Calculated properties

crystal; space group; system; functional; result
LiMnSnO4; Imma; -; r2SCAN+U; "calculated E_P at the smallest direct gap 0.11 eV; calculated energy of the absorption threshold above the fundamental gap 0.16 eV; Δn at 589 nm 0.475; 589 nm refractive index 2.04"
ordered Mg0.5Zn0.5O; P3m1, No. 156; -; r2SCAN; calculated E_P at the smallest direct gap 3.32 eV
Hg2SiO4; Pnma, No. 62; gap: HSE06, wavelength: 589, thickness: 500; r2SCAN; calculated E_P at the smallest direct gap 0.00 eV
TiSnO4; Cmmm, No. 65; gap: HSE06, wavelength: 589, thickness: 500; r2SCAN; calculated E_P at the smallest direct gap 0.00 eV
Ba3Ga4O9; P-1, No. 2; gap: HSE06, wavelength: 589, thickness: 500; r2SCAN; calculated E_P at the smallest direct gap 0.00 eV
Bi2SiO5; Cmc21; gap: HSE06, wavelength: 248, thickness: 500; r2SCAN; calculated E_P at the smallest direct gap 1.53 eV
Sb2Te2S; R-3m, No. 166; -; r2SCAN+rVV10; calculated E_P at the smallest direct gap 1.09 eV
TiGeTe6; C2/m, No. 12; -; r2SCAN+rVV10; "calculated E_P at the smallest direct gap 0.94 eV; calculated energy of the absorption threshold above the fundamental gap 0.26 eV"
Y3InSe6; Cmc21, No. 36; -; r2SCAN; calculated E_P at the smallest direct gap 0.00 eV
LuMoO4; P-1, No. 2; -; r2SCAN; calculated E_P at the smallest direct gap 0.11 eV
ordered MgTe0.75S0.25; Pmm2, No. 25; -; r2SCAN+rVV10; calculated E_P at the smallest direct gap 0.91 eV
Ba2ZnAs2; Ibam, No. 72; -; r2SCAN; calculated E_P at the smallest direct gap 0.98 eV
Mg2Ti3O8; P63mc, No. 186; gap: HSE06, wavelength: 589, thickness: 500; r2SCAN; calculated E_P at the smallest direct gap 0.46 eV
GaAl3N4; Pm; -; r2SCAN; calculated E_P at the smallest direct gap 8.33 eV
Bi14MoO24; P1, No. 1; gap: HSE06, wavelength: 589, thickness: 500; r2SCAN; calculated E_P at the smallest direct gap 0.03 eV
Zn2GeSe4; I-42m; -; r2SCAN; calculated E_P at the smallest direct gap 2.96 eV
Cu2SiTe3; Cc, No. 9; -; r2SCAN+rVV10; calculated E_P at the smallest direct gap 2.57 eV
MoTe2O7; P21/c, No. 14; -; r2SCAN+rVV10; calculated E_P at the smallest direct gap 0.06 eV
LiCdInSe3; Cm, No. 8; -; r2SCAN+rVV10; calculated E_P at the smallest direct gap 2.16 eV
InAl2N3; Cmc21, No. 36; gap: HSE06, wavelength: 589, thickness: 500; r2SCAN; calculated E_P at the smallest direct gap 3.01 eV
Co2Mn3O8; Pmn21, No. 31; gap: HSE06, wavelength: 589, thickness: 500; r2SCAN+U; calculated E_P at the smallest direct gap 0.04 eV
LiCa3RuO6; R-3c; gap: HSE06, wavelength: 193, thickness: 500; r2SCAN; calculated E_P at the smallest direct gap 0.15 eV
Al2GeS; I-42d, No. 122; gap: HSE06, wavelength: 589, thickness: 500; r2SCAN; calculated E_P at the smallest direct gap 0.00 eV
wurtzite-stannite CZSiS; -; gap: HSE06, wavelength: 1550, thickness: 500; r2SCAN+rVV10; calculated E_P at the smallest direct gap 0.71 eV
SiSe (silicon monoselenide); Cmc21, No. 36; -; r2SCAN; calculated E_P at the smallest direct gap 0.13 eV
ordered CuAlTe1.5Se0.5; C2, No. 5; -; r2SCAN+rVV10; calculated E_P at the smallest direct gap 1.58 eV
ScV2O6; Cm, No. 8; -; r2SCAN+U; "calculated E_P at the smallest direct gap 0.03 eV; calculated energy of the absorption threshold above the fundamental gap 0.05 eV; Δn at 589 nm 0.278; 589 nm refractive index 2.30"
MnPdTeO6; P-31c, No. 163; gap: HSE06, wavelength: 589, thickness: 200; r2SCAN+U; calculated E_P at the smallest direct gap 0.14 eV
AgZn2InTe4; I-4; -; r2SCAN; calculated E_P at the smallest direct gap 8.74 eV
Mg3ReH7; P63/mmc; -; r2SCAN; calculated E_P at the smallest direct gap 0.00 eV
PdSe2O5; C2/c, No. 15; -; r2SCAN; calculated E_P at the smallest direct gap 0.00 eV
Mg2GeO4 (magnesium orthogermanate); Cmc21, No. 36; gap: HSE06, wavelength: 420, thickness: 500; r2SCAN; calculated E_P at the smallest direct gap 1.60 eV